Task: estimate the HSE result for orthorhombic CrNb3V2 (Cmmm) (remark: doubtful: the cell and its end members may not have kept one structure).
Answer: ΔH_mix relative to V5Cr (Cmmm) and Nb5Cr (Cmmm) 24.58 meV/atom